First-principles data

DFT-r2SCAN predicts that HgSiSe3 in Pnma has a net magnetic moment of 0.0 μB per atom.

r2SCAN+rVV10 predicts that Mg4MoZn5Sn6As16 in P-4 has a net magnetic moment of 0.0 μB per atom.

DFT (LDA) predicts that TaPt27Au17B6 in P3m1 has a net magnetic moment of 0.0 μB per atom.

DFT-r2SCAN gives CaY6Nb6O18 in R-3 a net magnetic moment of 0.0 μB per atom.

DFT-r2SCAN predicts that MgHf4Nb6Pb4C8 in P2/m has a net magnetic moment of 0.0 μB per atom.

DFT-r2SCAN gives CuNbO4 in I41md a net magnetic moment of 0.0 μB per atom.

r2SCAN+rVV10 predicts that Ba4PtSe3 in I4/mmm has a net magnetic moment of 0.0 μB per atom.

r2SCAN+rVV10 predicts that Cu2BeSiTe4 in I-4 has a net magnetic moment of 0.0 μB per atom.